With TASK, we obtain for a •Si≡C3 center with S added close to the SiO₂/4H-SiC{0001} interface (0.8 Å deep in 4H-SiC, interface 1, Si-face (0001) 4H-SiC/SiO₂) (remark: one site in one model; shallow levels aren't counted; a lower structure may be missing; the passivant also bonds to other atoms; its rebonding leaves an atom further out short of a bond; its depth differs with its charge) a stable charge with the Fermi level at the VBM of 4H-SiC of 1 e and a stable charge with the Fermi level at the CBM of 4H-SiC of -1 e.